DFT results

[HSE06] HfZrTiNi4As4 (No. 6): calculated band gap = 0.0 eV